interstitial H near the SiO2/Si0.75Ge0.25(110) interface, with the Si0.75Ge0.25 strained to Si, distance to interface 2 = 5.2 Å, in a-SiO2, CN(O) = 1 at q = +1, CN(Si) = 1 at q = -1 by HSE06 (remark: one site in one model; shallow levels aren't counted; its depth differs with its charge) → q (E_VBM ≤ E_F ≤ E_CBM, Si0.75Ge0.25) 1 e
formation of TiI3* and C2H6* from Ti(C2H5)I3* and H* on Al-terminated γ-TiAl(110) by harmonic transition-state theory on RPBE//rev-vdW-DF2 (remark: a much lower path may exist) → base-10 logarithm of the per-site forward rate constant in s⁻¹ at 200 °C and unit coverages -0.2, base-10 logarithm of the per-site forward rate constant in s⁻¹ at 300 °C and unit coverages 2.2, base-10 logarithm of the per-site forward rate constant in s⁻¹ at 400 °C and unit coverages 3.8, log10 of the reverse rate coefficient in s⁻¹ per surface site at 300 °C, for unit coverages of the reacting species -5.0
rhombohedral Sb2Te3 (R-3m, rhombohedral), chromium interstitial (Cr_{i}) by HSE06 (remark: an unsure finite-size correction; a lower state may be missing; spin-orbit coupling matters here, and is left out; less sure for a partly filled d or f shell; a charge may not be stable; this method missed its lab check) → (+2/+1) level relative to the valence band maximum 0.13 eV, (+2/+1) level's depth below the conduction band minimum 0.30 eV
surface reaction MoO2Cl2_ads → MoO2Cl_ads + Cl_ads on Mo(321) with 10.8 × 10¹⁴ cm⁻² of preadsorbed O, slab cell with a surface area of 1.11 nm² by harmonic transition-state theory on r2SCAN+rVV10//rev-vdW-DF2 (remark: the same calculation in rev-vdW-DF2 missed its lab check on clean surfaces' barriers; the layer rearranges into a higher form than its reference, and a lower one may exist; an adsorbed state may be short-lived; may be too fast, as any rise to the separated fragments isn't counted; further bonds break past the saddle) → 200 °C forward rate constant, log10(k/s⁻¹) 10.8, 300 °C forward rate constant, log10(k/s⁻¹) 11.1, 400 °C forward rate constant, log10(k/s⁻¹) 11.4
bond scission in a free SnH3(NCO) molecule to form SnH3 and NCO by B2GP-PLYP-D3(BJ)//ωB97X-D3(BJ) (remark: not checked against measurements) → dissociation energy at 0 K 4.02 eV
formation of MoOCl2* and H2O* from MoO(OH)Cl2* and H* on the (001) facet of β-Mo2N terminated by both molybdenum and nitrogen by rev-vdW-DF2 (remark: this method puts whole depositions too far uphill) → reaction energy with each species adsorbed separately 1.53 eV
high-Σ asymmetric grain boundary in fcc Cu (Σ75, 52.2°, planes (3 -4 0)/(2 -11 10)) with interstitial H, stability rank 107 (of 151 sites, from the most stable down) by ML interatomic potential, 1.04 solute atoms per nm² of area by r2SCAN + Landauer transport (remark: this method missed its lab check on pure metals' clean boundaries; may depend on the cell's size) → solute-induced increase in specific grain boundary resistance 0.015 fΩ m², RA product 0.211 fΩ m², average probability of electron reflection 19.7 %, ballistic Landauer conductance per unit area 0.9374 ×10¹⁵ S/m²
m-HfO2, tantalum interstitial (Ta_{i}), μ_tot(q = +1) = 0 μB, μ_tot(q = 0) = 1 μB by HSE06 → configuration coordinate displacement ΔQ for the +1/0 transition 5.90 amu^½ Å, maximum atomic displacement between charge states +1 and 0 0.46 Å
Ga2O3 in the amorphous phase, Ga atom (bonded to 5 O at 1.83 to 1.98 Å), defect-free, melt-quenched sample 1 by r2SCAN (remark: such values missed their lab check; a learned potential made the glass; the sign means little, as η is near 1) → ⁷¹Ga NMR quadrupolar coupling parameter C_Q -16.9 MHz, EFG asymmetry parameter η 0.98
isolated neutral V–Cu atom pair, pair energy minus the sum of the isolated-atom energies, lowest state found by scalar-relativistic PBE0 (remark: not checked against measurements) → pair potential V(r) at r = 0.2 Å 12061.6 eV, pair potential V(r) at r = 0.25 Å 7312.1 eV, pair potential V(r) at r = 0.3 Å 4708.6 eV, pair potential V(r) at r = 0.35 Å 3203.3 eV, pair potential V(r) at r = 0.4 Å 2279.6 eV, pair potential V(r) at r = 0.45 Å 1614.9 eV
the gas-phase reaction AlCl2(OiPr) → AlHCl2 + Me2CO by ωB97M(2)//PBE0-D3(BJ) (remark: not checked against measurements) → reaction enthalpy change, ΔH_rxn (298 K) 175.2 kJ/mol
amorphous In-Zn-O with In:Zn = 1:3, free of defects by LAK on r2SCAN geometries (remark: such values missed their lab check; a learned potential made the glass) → site- and sample-averaged magnitude of the quadrupolar coupling C_Q for ¹⁷O (4 quenched samples) 2.28 MHz, lower end of the range of mean ¹⁷O C_Q magnitudes across 4 quenched samples 2.21 MHz, highest per-sample mean magnitude of the ¹⁷O nuclear quadrupole coupling constant C_Q across 4 quenched samples 2.44 MHz, scatter (1σ) of the mean size of the quadrupole coupling C_Q of ¹⁷O (over 4 quenched samples) 0.11 MHz, mean size of the quadrupole coupling C_Q of ⁶⁷Zn (mean over 4 quenched samples) 21.0 MHz, mean size of the quadrupole coupling C_Q of ⁶⁷Zn (lowest of 4 quenched samples) 20.1 MHz
Ga2S3 (monolayer, structure type α-In2Se3), at -2% biaxial strain, uniform polarization reversal at fixed lattice, starting with the fourfold metal below and sixfold above, s is the path length over all atoms by r2SCAN+rVV10 (remark: not checked against measurements) → energy relative to the start at s = 1.92 Å 124.6 meV per 5-atom cell
the gas-phase ion-pair formation e⁻ + WO2(OH)2 → WO2(OH)⁺ + OH⁻ + e⁻ by PBE0-D3(BJ)//ωB97X-D3(BJ) (remark: not checked against measurements) → thermochemical threshold at 0 K 12.58 eV
InP (F-43m), under a constant hydrostatic pressure of 4 GPa, in tension along [100], other stresses relaxed, stress and strain counted from the hydrostatic state by r2SCAN → true tensile stress σ at ε = 15% 11.8 GPa, true tensile stress σ at ε = 17.5% 14.1 GPa, true tensile stress σ at ε = 20% 16.3 GPa, true tensile stress σ at ε = 22.5% 18.4 GPa, true tensile stress σ at ε = 25% 20.2 GPa
dissociative electron capture by gaseous TaCl4(NC4H8) to give TaCl3(NC4H8)⁻ and atomic chlorine, ligand: pyrrolidino by ωB97M-V//ωB97X-D3(BJ) (remark: not checked against measurements; a ground state's spin is unsure) → thermochemical threshold at 0 K 2.73 eV
amorphous SiO2 with 4.1 OH/nm², reaction O-H* + Ru(chd)(CO)3 → O-Ru(CO)3(chd·H)* (Ru(chd)(CO)3 = tricarbonyl(1,3-cyclohexadiene)ruthenium), 10 Pa gas pressure, 1.45 nm² cell by transition-state theory on rev-vdW-DF2//r2SCAN+rVV10 (remark: this method missed its lab check on sticking probabilities; an approximate top, which may be no true saddle; one patch of a glass that a learned potential made; the product can fall back, so it assumes a further step that takes 1 s; the slab has a lower form) → common logarithm of the net per-site reaction rate in s⁻¹ at 150 °C, competition from other reactions ignored -10.3, common logarithm of the net per-site reaction rate in s⁻¹ at 250 °C, competition from other reactions ignored -11.3, common logarithm of the net per-site reaction rate in s⁻¹ at 350 °C, competition from other reactions ignored -11.9, common logarithm of the net per-site reaction rate in s⁻¹ at 450 °C, competition from other reactions ignored -12.4
the reaction Co(CO)3(NO)* → Co(CO)2(NO)* + CO* on Si-terminated CoSi2(111) precovered with 16.1 Si per nm², 1.12 nm² cell by RPBE//rev-vdW-DF2 (remark: this method puts whole depositions too far uphill) → reaction energy with each species adsorbed separately 0.37 eV
gas-phase reaction AlH2Br → AlHBr + H by r2SCAN-D4//PBE0-D3(BJ) (remark: not checked against measurements) → molar enthalpy of reaction at 298 K 330.8 kJ/mol
O-O bond scission in adsorbed O2 to give 2 O* on Rh(111) precovered by 9.9 O nm⁻², slab cell with a surface area of 1.01 nm² by rev-vdW-DF2 (remark: this method missed its lab check on clean surfaces' barriers; the layer rearranges into a higher form than its reference, and a lower one may exist; the search may have missed a lower arrangement of the layer; any barrier to entering the layer is left out) → E_a,app (from the gas-phase reactant) 0.17 eV
substitutional B at the Cu site 3.5 Å below the Al-terminated θ-CuAl2(001) surface by RPBE on rescaled rev-vdW-DF2 geometries (remark: the same calculation in rev-vdW-DF2 missed its lab check on pure metals) → ΔE for host + BH3(g) → host with B in place of one Cu + 3/2 H2(g) + Cu(s) 0.69 eV
reaction 6 Al(CH3)3(g) + 1/2 [ScI3]2(g) → Al3Sc(s) + 3 AlI(g) + 18 CH3(g) by optB88-vdW//rev-vdW-DF2 (remark: this method missed its lab check, putting depositions too far uphill) → electronic reaction energy ΔE_r 36.66 eV, Gibbs free energy of reaction at 200 °C and 1 bar partial pressure of each gas 25.79 eV, Gibbs free energy of reaction at 300 °C and 1 bar partial pressure of each gas 23.87 eV, Gibbs free energy of reaction at 400 °C and 1 bar partial pressure of each gas 21.97 eV
β-Si3N4 (P63/m, hexagonal), iron replacing silicon (Fe_{Si}), charge -1, spin 5/2, about Cs symmetry, nucleus: Si with 4 N at 1.68 to 1.74 Å, 3.07 Å from the atom with the most spin by PBEsol on HSE06 geometries (remark: the isotropic part lacks core polarization) → ²⁹Si isotropic hyperfine coupling constant -1.99 MHz, anisotropic HF interaction constant b for ²⁹Si (defined by A∥ = a + 2b) -0.48 MHz
the reaction CH3C(CH)NC* + O* → CH3C(C)NC* + OH* on Ni(111) by harmonic transition-state theory on RPBE//rev-vdW-DF2 → base-10 logarithm of the per-site forward rate constant in s⁻¹ at 200 °C and unit coverages 1.5, base-10 logarithm of the per-site forward rate constant in s⁻¹ at 300 °C and unit coverages 3.6, base-10 logarithm of the per-site forward rate constant in s⁻¹ at 400 °C and unit coverages 5.1, log10 of the reverse rate coefficient in s⁻¹ per surface site at 300 °C, for unit coverages of the reacting species 3.4
isolated neutral K–Tl atom pair, pair energy minus the sum of the isolated-atom energies, lowest state found by scalar-relativistic r2SCAN (remark: not checked against measurements) → pair potential V(r) at r = 0.7 Å 718.9 eV, pair potential V(r) at r = 0.8 Å 435.1 eV, pair potential V(r) at r = 0.9 Å 273.8 eV
nitrogen substituting for oxygen in amorphous indium gallium zinc oxide (In:Ga:Zn = 1:4:1), on a threefold-coordinated O site with Ga (1.83, 1.87 Å) and In (2.25 Å) neighbors in the pristine host by DD-PBE0 (remark: a learned potential made the glass; not checked against measurements, and a related check on crystals missed; a single hole may be bound too weakly; one site in one model) → (+1/0) level's depth below the conduction band minimum 2.18 eV, (0/-1) level's depth below the conduction band minimum 1.28 eV, (+1/0) level relative to the valence band maximum 2.16 eV, (0/-1) level relative to the valence band maximum 3.07 eV
gas-phase ligand-exchange reaction SiH(CH3)3 + AlH3 → SiH2(CH3)2 + AlH2(CH3) by r2SCAN-D4//ωB97X-D3(BJ) (remark: not checked against measurements) → enthalpy change from reactants to products at 298 K -1.2 kJ/mol
AlF/W(110), slab cell with a surface area of 1.14 nm² by rev-vdW-DF2 → work function at a coverage of 14.1 per nm² 5.07 eV, Bader net charge per adsorbed species (mean) at 14.1/nm² 0.68 e
orthorhombic NiSi (Pnma, orthorhombic), palladium replacing silicon (Pd_{Si}) by r2SCAN → ΔV_rel, 192-site supercell 3.3 Å3, distance from the point-defect atom to the closest nickel atom 2.49 Å, displacement of the Pd defect atom from its site center 0.13 Å, net atomic charge of the Pd defect atom from Bader analysis -0.40 e
the gas-phase ligand exchange YCl3 + BH3 → YHCl2 + BH2Cl by r2SCAN-D4//ωB97X-D3(BJ) (remark: not checked against measurements) → enthalpy change from reactants to products at 298 K 134.1 kJ/mol
cleavage of hydrogen from surface-bound MoO(OH), with MoO2 and H both staying adsorbed, on tetragonal MoSi2(112) terminated by silicon by optB88-vdW//rev-vdW-DF2 (remark: the same calculation in rev-vdW-DF2 missed its lab check) → intrinsic activation energy of the surface step, from the adsorbed reactant 0.90 eV
tetragonal HfSiTe (P4/nmm, tetragonal), at the r2SCAN equilibrium geometry by PBEsol + Boltzmann transport with a constant mean free path (remark: not checked against measurements; without dispersion, so weakly bound layers or chains may lie too far apart) → orbital magnetoresistance with the field perpendicular to the current (three-axis average, field × mean free path = 100 T nm) 2.7 %, orbital magnetoresistance with the field perpendicular to the current (three-axis average, field × mean free path = 1000 T nm) 90 %, orbital contribution to the longitudinal magnetoresistance at Bλ = 100 T nm, averaged over x, y and z 2.6 %, orbital contribution to the longitudinal magnetoresistance at Bλ = 1000 T nm, averaged over x, y and z 63 %